orthorhombic MnPd₂ in Pnma, ε_biax = -1% in the (001) plane | MACE-MPA-0 (machine-learned potential) | atomic volume: 15 Å³/atom